With PET-OMat-S (machine-learned potential), we obtain for Pb2MoWO8 in I-4 a modulus of rigidity (Hill average) of 22.86 GPa, a Young's modulus E in the Hill approximation of 61.48 GPa, a maximum phonon frequency at Γ (simulation cell) of 853.4 cm^-1, a ΔH$_{mix}$ relative to PbWO$_{4}$ (I41/a) and PbMoO$_{4}$ (I41/a) of 0.491 meV atom⁻¹, a Poisson's ratio (Hill) of 0.345 and a polycrystalline longitudinal sound velocity of 3.641 km/s.
Calculations on Mg2CdZnO4 in Amm2 with MACE-MPA-0 (machine-learned potential) yield a modulus of rigidity (Hill average) of 27.51 GPa, a Young's modulus E in the Hill approximation of 75.20 GPa, a Poisson's ratio (Hill) of 0.366, a polycrystalline longitudinal sound velocity of 5.508 km/s, a polycrystalline shear wave velocity of 2.529 km/s and a θ$_{D}$ from the mean sound velocity of 351.9 K.
Calculations on orthorhombic MnFePdNiPt$_{4}$ in Amm2 with MACE-MPA-0 (machine-learned potential) yield a modulus of rigidity (Hill average) of 86.95 GPa, a Young's modulus E in the Hill approximation of 229.7 GPa, a maximum phonon frequency at Γ (simulation cell) of 215.2 cm^-1 and a ΔH$_{mix}$ relative to MnFePdNi$_{5}$ (Amm2) and MnFePdPt$_{5}$ (Amm2) of -20.36 meV atom⁻¹.
Calculations on orthorhombic FeNiB in Ima2 with MACE-MPA-0 (machine-learned potential) yield a modulus of rigidity (Hill average) of 118.9 GPa and a Young's modulus E in the Hill approximation of 305.2 GPa.
With PET-OMat-S (machine-learned potential), we obtain for orthorhombic Ta$_{3}$Nb$_{3}$W$_{2}$ in Pmmm a modulus of rigidity (Hill average) of 32.26 GPa, a Young's modulus E in the Hill approximation of 91.89 GPa, a maximum phonon frequency at Γ (simulation cell) of 214.8 cm^-1, a ΔH$_{mix}$ relative to Ta$_{3}$W$_{5}$ (Pmmm) and Ta$_{3}$Nb$_{5}$ (Pmmm) of 21.90 meV atom⁻¹, a Poisson's ratio (Hill) of 0.424 and a polycrystalline longitudinal sound velocity of 4.188 km/s.
Calculations on YLuScAlO6 in R3 with MACE-MPA-0 (machine-learned potential) yield a modulus of rigidity (Hill average) of 77.56 GPa, a Young's modulus E in the Hill approximation of 200.5 GPa, an elastic constant C$_{11}$ of 300.1 GPa, an elastic constant C$_{12}$ of 138.8 GPa, an elastic constant C$_{13}$ of 99.40 GPa and an elastic constant C$_{33}$ of 209.3 GPa.
With PET-OMat-S (machine-learned potential), we obtain for Sn5Ge3Si2 in R3m a modulus of rigidity (Hill average) of 25.90 GPa, a Young's modulus E in the Hill approximation of 65.41 GPa, an elastic constant C$_{11}$ of 81.96 GPa, an elastic constant C$_{12}$ of 28.59 GPa, an elastic constant C$_{13}$ of 24.70 GPa and an elastic constant C$_{33}$ of 94.31 GPa.
Calculations on orthorhombic Rh$_{2}$CoCu$_{3}$Ni$_{2}$ in Fmm2 with PET-OMat-S (machine-learned potential) yield a modulus of rigidity (Hill average) of 61.90 GPa, a Young's modulus E in the Hill approximation of 165.2 GPa, a maximum phonon frequency at Γ (simulation cell) of 280.1 cm^-1 and a ΔH$_{mix}$ relative to RhCo$_{2}$Ni (Pmm2) and RhCu$_{2}$Ni (Pmm2) of 37.40 meV atom⁻¹.
Calculations on In2PAs in R-3m with PET-OMat-S (machine-learned potential) yield a modulus of rigidity (Hill average) of 27.82 GPa, a Young's modulus E in the Hill approximation of 72.24 GPa, an elastic constant C$_{11}$ of 96.58 GPa, an elastic constant C$_{12}$ of 37.55 GPa, an elastic constant C$_{13}$ of 45.16 GPa and an elastic constant C$_{33}$ of 87.62 GPa.
Calculations on cubic antiperovskite Ca$_{3}$GeO with DFT-PBE (remark: doubtful) yield a modulus of rigidity (Hill average) of 47.18 GPa, a Young's modulus E in the Hill approximation of 110.7 GPa, an elastic constant C$_{11}$ of 114.8 GPa, an elastic constant C$_{12}$ of 27.43 GPa, an elastic constant C$_{44}$ of 49.65 GPa and a Poisson's ratio (Hill) of 0.174.
Calculations on monoclinic TiV$_{3}$Co$_{2}$Pd$_{2}$Si$_{4}$ in Pm with SevenNet-l3i5 (machine-learned potential) yield a modulus of rigidity (Hill average) of 62.22 GPa, a Young's modulus E in the Hill approximation of 167.7 GPa, a maximum phonon frequency at Γ (simulation cell) of 398.1 cm^-1, a ΔH$_{mix}$ relative to TiV$_{3}$Co$_{4}$Si$_{4}$ (Pm) and TiV$_{3}$Pd$_{4}$Si$_{4}$ (Pm) of 16.85 meV atom⁻¹, a Poisson's ratio (Hill) of 0.347 and a polycrystalline longitudinal sound velocity of 6.295 km/s.
With DFT-r2SCAN, we obtain for tetragonal TaNbP$_{2}$O$_{10}$ in P4mm a modulus of rigidity (Hill average) of 68.36 GPa, a Young's modulus E in the Hill approximation of 174.0 GPa, a maximum phonon frequency at Γ (simulation cell) of 1181 cm^-1, a ΔH$_{mix}$ relative to NbPO$_{5}$ (P4/nmm) and TaPO$_{5}$ (P4/nmm) of 0.817 meV atom⁻¹, a Poisson's ratio (Hill) of 0.272 and a polycrystalline longitudinal sound velocity of 6.678 km/s.
Calculations on GeCr2SiTe6 in R3 with MACE-MPA-0+D3(BJ) (machine-learned potential) yield a modulus of rigidity (Hill average) of 17.76 GPa, a Young's modulus E in the Hill approximation of 44.22 GPa, an elastic constant C$_{11}$ of 92.59 GPa, an elastic constant C$_{12}$ of 31.48 GPa, an elastic constant C$_{13}$ of 13.47 GPa and an elastic constant C$_{33}$ of 23.25 GPa.
Calculations on La2ScAlO6 in R-3 with SevenNet-l3i5 (machine-learned potential) (remark: doubtful: the cell is unstable against strain in DFT) yield a modulus of rigidity (Hill average) of 74.68 GPa, a Young's modulus E in the Hill approximation of 194.9 GPa, an elastic constant C$_{11}$ of 286.7 GPa, an elastic constant C$_{12}$ of 133.8 GPa, an elastic constant C$_{13}$ of 96.19 GPa and an elastic constant C$_{33}$ of 277.6 GPa.
Calculations on Mg3ZnF8 in C2/m with DFT-PBEsol yield a modulus of rigidity (Hill average) of 46.29 GPa and a Young's modulus E in the Hill approximation of 120.8 GPa.
With GFN1-xTB (tight binding), we obtain for zinc-blende SiGe a modulus of rigidity (Hill average) of 38.95 GPa, a Young's modulus E in the Hill approximation of 99.86 GPa, an elastic constant C$_{11}$ of 114.2 GPa, an elastic constant C$_{12}$ of 57.37 GPa, an elastic constant C$_{44}$ of 48.11 GPa and a Poisson's ratio (Hill) of 0.282.
With DFT-PBEsol, we obtain for zinc-blende AgBr a modulus of rigidity (Hill average) of 3.89 GPa, a Young's modulus E in the Hill approximation of 11.27 GPa, an elastic constant C$_{11}$ of 39.02 GPa, an elastic constant C$_{12}$ of 35.25 GPa, an elastic constant C$_{44}$ of 6.29 GPa and a Poisson's ratio (Hill) of 0.449. Measurements on AgBr (Fm-3m) find a shear modulus of 8.8 GPa, a Young's modulus of 24.7 GPa and a Poisson's ratio of 0.401 (treated as isotropic solid).
Calculations on monoclinic MgCuZn$_{2}$O$_{4}$ in Pm with SevenNet-0 (machine-learned potential) yield a modulus of rigidity (Hill average) of 29.35 GPa, a Young's modulus E in the Hill approximation of 81.63 GPa, a maximum phonon frequency at Γ (simulation cell) of 516.1 cm^-1, a Poisson's ratio (Hill) of 0.391, a polycrystalline longitudinal sound velocity of 5.846 km/s and a polycrystalline shear wave velocity of 2.476 km/s.
Calculations on monoclinic Fe$_{2}$Ni$_{3}$Al$_{5}$ in C2/m with PET-OMat-S (machine-learned potential) yield a modulus of rigidity (Hill average) of 82.39 GPa, a Young's modulus E in the Hill approximation of 211.9 GPa, a Poisson's ratio (Hill) of 0.286, a polycrystalline longitudinal sound velocity of 6.822 km/s, a polycrystalline shear wave velocity of 3.734 km/s and a θ$_{D}$ from the mean sound velocity of 543.3 K.
With MACE-MPA-0 (machine-learned potential), we obtain for zircon-type ScAsO$_{4}$ a modulus of rigidity (Hill average) of 64.28 GPa, a Young's modulus E in the Hill approximation of 167.3 GPa, an elastic constant C$_{11}$ of 221.4 GPa, an elastic constant C$_{12}$ of 55.68 GPa, an elastic constant C$_{13}$ of 107.3 GPa and an elastic constant C$_{33}$ of 328.4 GPa.
Calculations on monoclinic Sc$_{3}$Al$_{2}$N$_{5}$ in C2/m with MACE-MPA-0 (machine-learned potential) yield a modulus of rigidity (Hill average) of 138.0 GPa and a Young's modulus E in the Hill approximation of 341.4 GPa.
With MACE-MPA-0 (machine-learned potential), we obtain for GeAs3 in Im-3m a modulus of rigidity (Hill average) of 44.34 GPa and a Young's modulus E in the Hill approximation of 111.8 GPa.
With PET-OMat-S (machine-learned potential), we obtain for PbSiGe10 in P1 a modulus of rigidity (Hill average) of 31.73 GPa, a Young's modulus E in the Hill approximation of 77.48 GPa, a maximum phonon frequency at Γ (simulation cell) of 333.6 cm^-1 and a ΔH$_{mix}$ relative to PbGe$_{5}$ (P21) and SiGe$_{5}$ (P21) of 15.22 meV atom⁻¹.
Calculations on orthorhombic GaAl$_{5}$Sb$_{5}$As in Pmm2 with PET-MAD-S 1.6 (machine-learned potential) yield a modulus of rigidity (Hill average) of 29.13 GPa, a Young's modulus E in the Hill approximation of 73.84 GPa, a maximum phonon frequency at Γ (simulation cell) of 343.6 cm^-1, a ΔH$_{mix}$ relative to GaAl$_{5}$As$_{6}$ (Pmm2) and GaAl$_{5}$Sb$_{6}$ (Pmm2) of 11.08 meV atom⁻¹, a Poisson's ratio (Hill) of 0.267 and a theoretical Vickers hardness (H$_{v}$, empirical model) of 4.399 GPa.
With PET-OMAD-S (machine-learned potential), we obtain for cubic Sc$_{2}$ZnS$_{4}$ in Fd$\bar{3}$m a modulus of rigidity (Hill average) of 38.45 GPa, a Young's modulus E in the Hill approximation of 99.25 GPa, an elastic constant C$_{11}$ of 115.6 GPa, an elastic constant C$_{12}$ of 60.73 GPa and an elastic constant C$_{44}$ of 48.23 GPa.
Calculations on trigonal AuCuSn$_{2}$ in P3m1 with PET-OMat-S (machine-learned potential) yield a modulus of rigidity (Hill average) of 23.92 GPa, a Young's modulus E in the Hill approximation of 64.55 GPa, an elastic constant C$_{11}$ of 93.56 GPa, an elastic constant C$_{12}$ of 60.10 GPa, an elastic constant C$_{13}$ of 52.72 GPa and an elastic constant C$_{33}$ of 128.0 GPa.
Calculations on trigonal PbGe$_{2}$Si$_{9}$C$_{12}$ in P3m1 with GFN1-xTB (tight binding) yield a modulus of rigidity (Hill average) of 123.5 GPa, a Young's modulus E in the Hill approximation of 304.8 GPa, a maximum phonon frequency at Γ (simulation cell) of 756.2 cm^-1, a ΔH$_{mix}$ relative to PbSi$_{3}$C$_{4}$ (P$\bar{4}$3m) and GeSi$_{3}$C$_{4}$ (P$\bar{4}$3m) of -6.567 meV atom⁻¹, a Poisson's ratio (Hill) of 0.234 and a polycrystalline longitudinal sound velocity of 8.995 km/s.
With MACE-MPA-0 (machine-learned potential), we obtain for tetragonal TiNbO$_{4}$ in P$\bar{4}$2$_{1}$m a modulus of rigidity (Hill average) of 73.95 GPa, a Young's modulus E in the Hill approximation of 197.0 GPa, an elastic constant C$_{11}$ of 250.8 GPa, an elastic constant C$_{12}$ of 170.6 GPa, an elastic constant C$_{13}$ of 154.0 GPa and an elastic constant C$_{33}$ of 300.6 GPa.
With PET-MAD-S 1.6 (machine-learned potential), we obtain for Ta3NbC4 in C2/m a modulus of rigidity (Hill average) of 137.8 GPa, a Young's modulus E in the Hill approximation of 348.7 GPa, a Poisson's ratio (Hill) of 0.266, a polycrystalline longitudinal sound velocity of 5.823 km/s, a polycrystalline shear wave velocity of 3.289 km/s and a θ$_{D}$ from the mean sound velocity of 487.6 K.
Calculations on ZrTa2Au in Ama2 with EAM (force field) yield a modulus of rigidity (Hill average) of 45.73 GPa, a Young's modulus E in the Hill approximation of 125.2 GPa, a maximum phonon frequency at Γ (simulation cell) of 249.6 cm^-1 and a ΔH$_{mix}$ relative to Zr$_{3}$Au (Pm$\bar{3}$n) and Ta$_{3}$Au (Pm$\bar{3}$n) of -57.60 meV atom⁻¹.
With PET-OMat-S (machine-learned potential), we obtain for Pb4Se3S in Pm-3m a modulus of rigidity (Hill average) of 23.67 GPa, a Young's modulus E in the Hill approximation of 60.73 GPa, a ΔH$_{mix}$ relative to PbS (Fm$\bar{3}$m) and PbSe (Fm$\bar{3}$m) of 9.560 meV atom⁻¹, a Poisson's ratio (Hill) of 0.283, a polycrystalline longitudinal sound velocity of 3.170 km/s and a polycrystalline shear wave velocity of 1.744 km/s.
Calculations on tetragonal Li$_{2}$BrCl in P4/mmm with DFT-PBE yield a modulus of rigidity (Hill average) of 18.09 GPa, a Young's modulus E in the Hill approximation of 45.05 GPa, a ΔH$_{mix}$ relative to LiCl (Fm$\bar{3}$m) and LiBr (Fm$\bar{3}$m) of 14.63 meV atom⁻¹, a Poisson's ratio (Hill) of 0.245, a polycrystalline longitudinal sound velocity of 4.359 km/s and a polycrystalline shear wave velocity of 2.534 km/s.